PBEsol gives Sc2Co in P6222 a magnetic moment of 0.0 μB per atom.
r2SCAN+U gives MnVAsO6 in P312 a magnetic moment of 0.6 μB per atom.
r²SCAN gives Li3Ni5Ge2 in R-3m a magnetic moment of 0.2 μB per atom.
r²SCAN predicts that Li3SbO4 in Cmmm has a magnetic moment of 0.0 μB per atom.
r²SCAN gives BaB2O4 in Imma a magnetic moment of 0.0 μB per atom.
r²SCAN gives Cs2PdHg in Fm-3m a magnetic moment of 0.0 μB per atom.
r²SCAN gives TlSnI3 in Cmcm a magnetic moment of 0.0 μB per atom.
r²SCAN gives SbTe2 in C2/m a magnetic moment of 0.0 μB per atom.
r²SCAN gives Pr2BeMnO6 in R-3 (remark: 4f moments left out) a magnetic moment of 0.0 μB per atom.
r²SCAN predicts that BaTeSe in Ima2 has a magnetic moment of 0.0 μB per atom.
r2SCAN+U predicts that TlMnO(PO4) in Pnma has a magnetic moment of 0.0 μB per atom.
r²SCAN predicts that CePt2Sn2 in P21/m (remark: the magnetic order is undecided) has a magnetic moment of 0.2 μB per atom.
r2SCAN+rVV10 predicts that MgBe3S4 in I-42m has a magnetic moment of 0.0 μB per atom.
r2SCAN+rVV10 gives ZrMo2O8 in P-3m1 a magnetic moment of 0.0 μB per atom.
HSEsol gives BaAg2SnTe4 in I222 a magnetic moment of 0.0 μB per atom.
r²SCAN gives VPdPt in Cmcm a magnetic moment of 0.0 μB per atom.